Computed values

CrTaTi (space group Imma) by MACE-MPA-0 (machine-learned potential) (remark: without LO-TO splitting) → top optical phonon 248 cm⁻¹